LuZnAsO [R-3m] | HSE | calculated band-gap energy: 1.10 eV
Sb2Te2S [R-3m, #166] | HSE06+D3 | calculated band-gap energy: 0.14 eV
Sc3TiRh4BiTe3 [P-43m, #215] | HSE | calculated band-gap energy: 1.13 eV
BaAu2O4 (barium gold oxide) [I4_1/a, #88] | r²SCAN | calculated band-gap energy: 1.84 eV
Zr2Fe3Ni [P1] | r²SCAN | calculated band-gap energy: 0.00 eV
MgBeS2 (magnesium beryllium sulfide) [Pna2_1, #33] | GW (G0W0 from r2SCAN) | calculated band-gap energy: 6.05 eV
SrBiSbO6 [P312, #149] | HSE | calculated band-gap energy: 3.31 eV
AgCuAuTaTe4 [P-42m] | HSE | calculated band-gap energy: 1.42 eV
KCdF3 (potassium cadmium fluoride) [Pnma, #62] | HSE06 with spin-orbit coupling | calculated band-gap energy: 6.13 eV
Li4HgCdSn2S8 [P-4, #81] | HSE | calculated band-gap energy: 2.99 eV
Sr7Bi8O24 [P1] | SCAN | calculated band-gap energy: 0.00 eV
Ba4O(O2)3 [C2/m] | r²SCAN | calculated band-gap energy: 2.90 eV